Computed values

compound, case, functional, remark, ΔG‡ at 25 °C (maximum rise in G from the reactants or any prior minimum) [kJ/mol], common logarithm of the transition-state theory (TST) rate per bond per second in 1 molar etchant at 25 °C
the aqueous cleavage of the Ge-O bond of Ge(OH)3-OSiH3 (a cluster model of SiGe's oxide) by H3PO4, "4 further explicit waters, etchant at 1 mol/L, associative path", LC-ωPBE-D3(BJ)/SMD//B3LYP-D4, this method missed its lab check, 49.2, 4.2